{"formula": "AsOF", "sg": "P21", "case": "neutral H interstitial, 36-atom cell, from the pure elements", "xc": "LDA", "remark": "doubtful: it includes the strain energy of another functional's geometry", "formation energy E_f [eV]": 0.94}